First-principles data

compound; case; method; length of the new Ga-As bond in the product [Å]; length of the new C-Ga bond in the product [Å]
clean GaAs(110), strained by +3.0% in its plane; "reaction Ga(CH3)3(g) → Ga(CH3)2* + CH3* (dissociative adsorption; Ga(CH3)2 goes to the As atom and CH3 to the Ga atom) at two bonded surface atoms (bare Ga and bare As), 1.44 nm² cell"; r2SCAN+rVV10; 2.42; 1.97